HSE12s+SOC run on Cu2HgSiS3Se (010) (Cm, No. 8), 15.5 Å thick (remark: doubtful: it includes the strain energy of another functional's geometry) finished: surface energy = 0.41 J/m^2
MACE-MPA-0 (machine-learned potential) run on Mn5Co6Si (001) (Immm, No. 71), 11.9 Å thick finished: surface energy = 2.04 J/m^2
PBEsol run on YPd2Si (11-20) (P6_3/mmc, No. 194), 10.6 Å thick finished: surface energy = 1.55 J/m^2
PET-OMat-S (machine-learned potential) run on BiAlTe3 (001) (P2_1/m, No. 11), 21.4 Å thick finished: surface energy = 0.27 J/m^2
PET-OMat-S+D3(BJ) (machine-learned potential) run on BeZn3Se4 (100) (I-42m, No. 121), 13.8 Å thick finished: surface energy = 1.26 J/m^2
MS1 run on KBiS2 (P-3m1), (10-10) surface, 10.5 Å film (remark: doubtful: it includes the strain energy of another functional's geometry) finished: surface energy = 0.30 J/m^2
PBEsol run on Ti2Nb3N5 (110) (I4/mmm, No. 139), 8.6 Å thick finished: surface energy = 1.37 J/m^2
HSE06 run on TiAl3N4 (100) (I4/mmm, No. 139), 10.3 Å thick (remark: doubtful: it includes the strain energy of another functional's geometry) finished: surface energy = 1.45 J/m^2
vdW-DF-cx run on BaZnTiSe4 (100) (P4/nbm, No. 125), 12.2 Å thick (remark: doubtful: it includes the strain energy of another functional's geometry) finished: surface energy = 0.35 J/m^2
PBEsol run on C14 Laves phase ScTc2 (10-10), 9.0 Å thick finished: surface energy = 2.36 J/m^2
PET-MAD-S 1.6 (machine-learned potential) run on Hg2ZnTe3 (100) (I-4m2, No. 119), 4.5 Å thick finished: surface energy = 0.20 J/m^2
HSE03 run on La8CuSn2 (P-1), (010) surface, 6.4 Å film (remark: doubtful: it includes the strain energy of another functional's geometry) finished: surface energy = 0.81 J/m^2
r2SCAN run on Sc2PdCu2 (101) (I4/mmm, No. 139), 9.6 Å thick finished: surface energy = 1.86 J/m^2
r2SCAN+rVV10 run on Pb3SnSe4 (010) (C2/m, No. 12), 10.7 Å thick finished: surface energy = 0.59 J/m^2
r2SCAN run on Cs2GeBr6 (111) (Fm-3m, No. 225), 12.3 Å thick finished: surface energy = 0.09 J/m^2
PBEsol run on Mn2AuN (11-20) (R-3m, No. 166), 8.6 Å thick finished: surface energy = 1.91 J/m^2
r2SCAN+D3(BJ)-ATM run on Na2PtS2 (010) (Immm, No. 71), 13.2 Å thick finished: surface energy = 0.59 J/m^2
PBEsol run on Zr3NbC2N2 (P-6m2), (11-20) surface, 6.3 Å film finished: surface energy = 3.13 J/m^2
PBEsol+SOC run on Heusler UNi2In (110), 4.5 Å thick finished: surface energy = 1.49 J/m^2
PBEsol run on D024 TiPt3 (0001), 4.5 Å thick finished: surface energy = 2.03 J/m^2
LDA run on K2NiF4-type potassium tetrafluorocobaltate(II) (I4/mmm, No. 139), (001)-oriented surface, 13.0 Å thick finished: surface energy = 0.34 J/m^2
MACE-MPA-0 (machine-learned potential) run on K2AuAgO4 (010) (Amm2, No. 38), 4.3 Å thick finished: surface energy = 0.22 J/m^2
PBEsol run on Cs2PdS2 (Cmc21), (110) surface, 10.6 Å film finished: surface energy = 0.56 J/m^2
r2SCAN run on Y2Sc4Sn3O2 (101) (I4/mmm, No. 139), 4.3 Å thick finished: surface energy = 1.19 J/m^2
r2SCAN run on NpPd2Ge2 (100) (I4/mmm, No. 139), 4.1 Å thick (remark: doubtful: it includes the strain energy of another functional's geometry) finished: surface energy = 1.21 J/m^2
r2SCAN run on In6Sn7 (R-3m), (10-11) surface, 10.9 Å film (remark: doubtful: it includes the strain energy of another functional's geometry) finished: surface energy = 0.25 J/m^2
r2SCAN+SOC run on CdZn2Te3 (100) (Cmc2_1, No. 36), 13.1 Å thick (remark: doubtful: it includes the strain energy of another functional's geometry) finished: surface energy = 0.25 J/m^2
r2SCAN run on In2PAs (Pca21), (100) surface, 7.3 Å film finished: surface energy = 0.32 J/m^2
LDA run on PdCoO2 delafossite (11-20), 5.6 Å thick (remark: doubtful: it includes the strain energy of another functional's geometry) finished: surface energy = 2.07 J/m^2
PBEsol run on MgBi2O4 (010) (C2/m, No. 12), 8.4 Å thick finished: surface energy = 0.90 J/m^2
r2SCAN+rVV10 run on SrPdNiAl5 (010) (Imm2, No. 44), 10.8 Å thick finished: surface energy = 1.56 J/m^2
r2SCAN run on Ir3B2 (010) (Fdd2, No. 43), 6.0 Å thick finished: surface energy = 2.83 J/m^2